{"formula": "Ag3RbCl6", "sg": "Cmmm", "xc": "HSE", "calculated band gap [eV]": 0.00}
{"formula": "Al4CdSb4Se", "sg": "R3m", "xc": "mBEEF", "calculated band gap [eV]": 1.39}
{"formula": "In5SbS4Te5", "sg": "P3m1", "xc": "r²SCAN+D3(BJ)", "calculated band gap [eV]": 0.00}
{"formula": "Fe2Sr3O4Cl2", "sg": "I4/mmm", "xc": "PBEsol+DMFT", "calculated band gap [eV]": 2.06}
{"formula": "Ni7Co", "sg": "Fm-3m", "case": "-1.5% equibiaxial strain in (001)", "xc": "PBEsol+DMFT", "calculated band gap [eV]": 0.00}
{"formula": "PdPb3P4", "sg": "I-42m", "xc": "SG4", "calculated band gap [eV]": 0.00}
{"formula": "Pb2InNbO6", "sg": "Fm-3m", "xc": "HSE", "calculated band gap [eV]": 3.72}
{"formula": "AuCuCs2Cl2Br4", "sg": "I4/mmm", "case": "uniaxially strained by -3% along [100], zero transverse strain", "xc": "TASK", "calculated band gap [eV]": 0.61}
{"formula": "GeSiCSn", "sg": "I2_12_12_1", "case": "+2% [010] uniaxial strain", "xc": "AM05", "calculated band gap [eV]": 0.44}
{"formula": "B-type Sc2O3", "sg": "C2/m", "case": "at 6 GPa", "xc": "HSE12s", "calculated band gap [eV]": 5.68, "observed": "Sc2O3 (Ia-3) at ambient pressure: band gap 6.0 eV (approximate)"}
{"formula": "ZnNi2RuSc4", "sg": "R-3m", "xc": "HSEsol", "calculated band gap [eV]": 0.00}
{"formula": "C8H7ClO2Ru", "sg": "P-1", "case": "+1% biaxial strain in the (001) plane", "xc": "HSE06+D3(BJ)", "calculated band gap [eV]": 3.98}
{"formula": "In6N5As", "sg": "P31m", "case": "-1.6% [11-20] uniaxial strain", "xc": "HSE", "calculated band gap [eV]": 0.30}
{"formula": "ZrTi3S8", "sg": "R-3m", "xc": "r²SCAN+D3(BJ)", "calculated band gap [eV]": 0.31}
{"formula": "Mo2Na8N4SO3", "sg": "P1", "xc": "sX-LDA", "calculated band gap [eV]": 2.89}
{"formula": "C12H12N2Te2", "sg": "P-1", "case": "uniaxially strained by +3% along [001], zero transverse strain", "xc": "HSE06+D3(BJ)", "calculated band gap [eV]": 2.15}